Computed values

formula & system & theory & remark & result \\
\hline
reaction Al(N(CH3)2)2(acac)* → Al(N(CH3)2)(acac)* + N(CH3)2* on Al-terminated θ-CuAl2(001) & acac: acetylacetonate & rev-vdW-DF2 & - & Al-N bond length in the transition state (breaking bond) 2.81 Å; imaginary frequency of the transition state (magnitude, rigid slab) 70 cm^-1; net Bader charge of the adsorbate at the transition state -1.26 e; change in forward activation energy on including zero-point energy 0.00 eV \\
reaction Al(Me-amd)(CH3)* → Al(CH3)* + Me-amd* on Ni(111) & Me-amd: N,N'-dimethylacetamidinate & rev-vdW-DF2 & - & Al-N bond length in the transition state (breaking bond) 2.65 Å; imaginary frequency of the transition state (magnitude, rigid slab) 105 cm^-1; net Bader charge of the adsorbate at the transition state 0.65 e; change in forward activation energy on including zero-point energy 0.00 eV \\
reaction Al(Me-amd)(C2H5)2* → Al(C2H5)2* + Me-amd* on Al-terminated RuAl(100) & Me-amd: N,N'-dimethylacetamidinate & rev-vdW-DF2 & - & Al-N bond length in the transition state (breaking bond) 2.59 Å; imaginary frequency of the transition state (magnitude, rigid slab) 63 cm^-1; net Bader charge of the adsorbate at the transition state -1.61 e; change in forward activation energy on including zero-point energy -0.04 eV \\
reaction Al(CH3CH(CH3)O)(N(CH3)2)2* → Al(CH3CH(CH3)O)(N(CH3)2)* + N(CH3)2* on Al-terminated Al3Ti(110) & - & rev-vdW-DF2 & - & Al-N bond length in the transition state (breaking bond) 3.02 Å; imaginary frequency of the transition state (magnitude, rigid slab) 111 cm^-1; net Bader charge of the adsorbate at the transition state -1.59 e; change in forward activation energy on including zero-point energy -0.06 eV \\
surface reaction Al(N(CH3)2)Cl2(ads) → AlCl2(ads) + N(CH3)2(ads) on Al3Sc(111), Al/Sc-terminated & - & rev-vdW-DF2 & - & Al-N bond length in the transition state (breaking bond) 2.98 Å; imaginary frequency of the transition state (magnitude, rigid slab) 114 cm^-1; net Bader charge of the adsorbate at the transition state -1.44 e; change in forward activation energy on including zero-point energy -0.08 eV \\
the reaction Al(Me-amd)I2* → AlI2* + Me-amd* on Al/Ir-terminated IrAl(110) & Me-amd: N,N'-dimethylacetamidinate & rev-vdW-DF2 & - & Al-N bond length in the transition state (breaking bond) 2.86 Å; imaginary frequency of the transition state (magnitude, rigid slab) 82 cm^-1; net Bader charge of the adsorbate at the transition state 0.02 e; change in forward activation energy on including zero-point energy -0.02 eV \\
the reaction AlH3(N(CH3)3)* → AlH3* + N(CH3)3* on Rh(111) & - & rev-vdW-DF2 & it probably has a faster way to split & Al-N bond length in the transition state (breaking bond) 3.30 Å; imaginary frequency of the transition state (magnitude, rigid slab) 60 cm^-1; net Bader charge of the adsorbate at the transition state 0.81 e; change in forward activation energy on including zero-point energy -0.11 eV \\
surface step AlH2(N(CH3)2)* → AlH2* + N(CH3)2* on the Al/Rh-terminated RhAl(110) surface & - & rev-vdW-DF2 & - & Al-N bond length in the transition state (breaking bond) 2.72 Å; imaginary frequency of the transition state (magnitude, rigid slab) 129 cm^-1; net Bader charge of the adsorbate at the transition state 0.21 e; change in forward activation energy on including zero-point energy -0.01 eV \\
dissociation of adsorbed Al(N(CH3)2)2Cl into adsorbed Al(N(CH3)2)Cl and N(CH3)2 on Al/Ni-terminated NiAl(110) & - & rev-vdW-DF2 & close to its periodic image, so may depend on the cell's size & Al-N bond length in the transition state (breaking bond) 3.20 Å; imaginary frequency of the transition state (magnitude, rigid slab) 47 cm^-1; net Bader charge of the adsorbate at the transition state -0.52 e; change in forward activation energy on including zero-point energy -0.06 eV \\
reaction Al(CH3CH(CH2)CH3)(N(CH3)2)* → Al(CH3CH(CH2)CH3)* + N(CH3)2* on Al-terminated Al3Ta(110) & - & rev-vdW-DF2 & - & Al-N bond length in the transition state (breaking bond) 2.95 Å; imaginary frequency of the transition state (magnitude, rigid slab) 171 cm^-1; net Bader charge of the adsorbate at the transition state -0.60 e; change in forward activation energy on including zero-point energy -0.03 eV \\
reaction AlH3(N(CH3)3)* → AlH3* + N(CH3)3* on Ir(111) precovered with 11.6 Al per nm² & 1.03 nm² cell & rev-vdW-DF2 & the barrier may be too high, as the path starts above the reactants' lowest state; the saddle has no imaginary mode on a rigid slab; the search may have missed a lower arrangement of the layer & Al-N bond length in the transition state (breaking bond) 2.75 Å; net Bader charge of the adsorbate at the transition state -0.39 e; change in forward activation energy on including zero-point energy 0.00 eV \\
reaction Al(N(CH3)2)3I* → Al(N(CH3)2)2I* + N(CH3)2* on Al-terminated γ-TiAl(110) & - & rev-vdW-DF2 & - & Al-N bond length in the transition state (breaking bond) 2.90 Å; imaginary frequency of the transition state (magnitude, rigid slab) 65 cm^-1; net Bader charge of the adsorbate at the transition state -1.61 e; change in forward activation energy on including zero-point energy -0.07 eV \\
Al–ligand bond cleavage in Al(N(CH3)2)* to give Al* + N(CH3)2* on Mo(110) & - & rev-vdW-DF2 & - & Al-N bond length in the transition state (breaking bond) 2.75 Å; imaginary frequency of the transition state (magnitude, rigid slab) 142 cm^-1; net Bader charge of the adsorbate at the transition state 0.11 e; change in forward activation energy on including zero-point energy -0.04 eV \\
the reaction Al(Me-amd)(C2H5)2* → Al(C2H5)2* + Me-amd* on Al/Co-terminated CoAl(110) & Me-amd: N,N'-dimethylacetamidinate & rev-vdW-DF2 & - & Al-N bond length in the transition state (breaking bond) 2.88 Å; imaginary frequency of the transition state (magnitude, rigid slab) 40 cm^-1; net Bader charge of the adsorbate at the transition state -0.18 e; change in forward activation energy on including zero-point energy 0.00 eV \\